- zinc-blende magnesium telluride, -1% biaxial strain parallel to (111): r2SCAN elastic strain energy 1.314 meV atom⁻¹, avg. in-plane stress (+ = tension) -0.678 GPa
- ZrAl2 in P6/mmm, -1.5% uniaxial strain along [1-100]: HSE06 (remark: without LO-TO splitting) maximum zone-center phonon frequency (no LO-TO splitting) 427 cm^-1
- SnHfO3 in #160, relaxed from R3c: PBEsol average electronic part of the relative permittivity 5.823, directionally averaged long-wavelength refractive index 2.413, optical anisotropy Δn (n_e − n_o) -0.086
- ScAlN2 in #141, at 8 gigapascals: HSE06 calculated E_g^dir 2.174 eV
- CTiV in #156, superlattice with 3/3 periodicity: PBEsol V/N 11.6 A^3/atom
- L12 VPt3, -3% uniaxial strain parallel to [001]: r2SCAN mass per unit volume 17.99 g/cm³, ⟨d_NN⟩ 2.731 Å, smallest first-neighbour distance of vanadium 2.731 Å, longest V–neighbour distance in the first coordination sphere 2.787 Å, mean transverse normal strain 1.109 %
- MgCdZn2S4 in I-42m, +0.75% uniaxial strain along [110]: PBEsol elastic strain energy 0.262 meV atom⁻¹, σ_uniaxial (tensile > 0) 0.525 GPa
- Be2Zn2TeSe3 in #5: PBEsol+D3 electron effective mass 0.18 m_0
- CaRuAl2 in #123: HSE12+SOC wavenumber of the lowest-lying optical phonon at the Brillouin zone centre (negative if imaginary) 151.8 cm^-1
- Ruddlesden–Popper Sr3Ti2O7: PBEsol (remark: doubtful: two programs disagree under PBEsol) static dielectric constant ε_0 130.7 [expt.: static permittivity 57.9 (ceramic, at 2.5 GHz)]
- Pd6CuAu2Zn3 in Cmmm, at 10 GPa: vdW-DF2 calculated band gap 0.00 eV
- Sr2CuO4 in #139, at 8 gigapascals: SCAN+rVV10 calculated band gap 0.00 eV
- Ru2CuAl6 in #164: r2SCAN mean density of states in a window of roughly ±0.2 eV centred on E_F 0.406 states/eV per atom
- In4Al2AsPSb4 in #5: PBEsol wavenumber of the lowest-lying optical phonon at the Brillouin zone centre (negative if imaginary) 36.98 cm^-1
- cubic perovskite BaMoO3 in #221, uniaxially strained by +1% along [001], zero transverse strain: HSE06 wavenumber of the lowest-lying optical phonon at the Brillouin zone centre (negative if imaginary) 139.7 cm^-1
- Pd2Tl3 in P-3m1, -2.4% biaxial strain in the (10-10) plane: HSE06 wavenumber of the lowest-lying optical phonon at the Brillouin zone centre (negative if imaginary) 50.91 cm^-1
- InGaAl2N4 in I-4, +3% biaxial strain in the (001) plane: HSE06 calculated band gap 3.06 eV
- Mg3HgTe4 in #215: PET-OMAD-S (machine-learned potential) V/N 33.6 A^3/atom
- Sn2SSeTe2 in Pm: rVV10 (remark: doubtful: it relaxed to a cell whose proportions differ from the given one's by over 8%) formation energy -0.19 eV atom⁻¹
- wurtzite beryllium selenide, +3% biaxial strain parallel to (11-20): r2SCAN elastic strain energy 16.92 meV atom⁻¹, avg. in-plane stress (+ = tension) 5.084 GPa
- SnHf2SiO8 in #10: MACE-MPA-0 (machine-learned potential) isotropic shear modulus μ (Hill approximation) 96.07 GPa, Hill-averaged Young's modulus 248.1 GPa, ν (Hill average) 0.291, longitudinal acoustic velocity (polycrystalline average) 6.534 km s⁻¹, shear sound speed (polycrystalline) 3.546 km s⁻¹, Debye temperature derived from elastic moduli 522.8 K
- BaCaZnSe3 in Cmcm: PET-OMat-S (machine-learned potential) V/N 28.3 A^3/atom
- Ta3NbAs4O4 in #1: r2SCAN mean density of states in a window of roughly ±0.4 eV centred on E_F 0.338 states/eV per atom
- CsK2BiF6 in #146, using the CsRb2BiF6 cell parameters: HSE06 wavenumber of the lowest-lying optical phonon at the Brillouin zone centre (negative if imaginary) 44.05 cm^-1